First-principles data

At the DD-r2SCANH with spin-orbit coupling level, BaY2Te4 in Pnma, #62 shows an excess of the smallest direct bandgap over the fundamental bandgap at the DD-r2SCANH level of 0.00 eV.
At the DFT (r2SCAN) level, SrNi5As3 in Cmcm, #63 shows a rigidity modulus of 57 GPa and an elastic modulus of 149 GPa.
According to DFT (r2SCAN), In3Se4 in R-3m has a second-highest principal plasma energy divided by the highest of 1, a solar absorptance of a flat surface of 61 %, a daylight transmittance at a film thickness of 10 nm of 53 %, a negative of the ratio of the real to the imaginary part of the permittivity at 633 nm of 0.00, a spectral reflectance at 633 nm of 28 % and a ΔR between polarizations at 633 nm of 4 points.
According to r2SCAN+rVV10, SbSe2 in C2/m has an energy of exfoliation of 21.4 meV/Å².
At the hybrid DFT (HSE06) level, Na2CuFeO4 in P2/m shows a HSE06 BTE mean free path Λ50 at 50% thermal conductivity accumulation at room temperature of 23.7 nm and a fraction of the scattering of heat-carrying phonons arising from four-phonon (4ph) processes in an HSE06 Boltzmann transport calculation at room temperature of 6.2 %.
Experiment gives ZnS (P63mc) a density of 4.084 g/cm³ (wurtzite 2H, X-ray density). Experiment gives ZnS (phase not stated) a cohesive energy of 147 kcal/mol (four-coordinate structure). At the DFT (r2SCAN) level, 2H-ZnS shows a ρ_calc of 4.13 g/cc, an energy above the convex hull of competing phases of -597 meV atom⁻¹ and a cohesive energy Ec of 3.19 eV/atom.
At the r2SCAN+rVV10 level, Ruddlesden–Popper Ba3Zr2O7 shows a formation enthalpy of -3.54 eV/atom.
According to r2SCANh, CuZn2GaTe4 in I-42m, #121 has a calculated bandgap of 1.74 eV.